Calculated properties

PET-OMat-S (machine-learned potential) run on monoclinic Pd3Cd4 (C2/m, #12) finished: minimum optical phonon frequency ω_min at the Γ point (imaginary modes negative) = 36.77 cm-1
MACE-MPA-0 (machine-learned potential) run on orthorhombic AgCuSn2 (Pnnm, #58) finished: minimum optical phonon frequency ω_min at the Γ point (imaginary modes negative) = 10.25 cm-1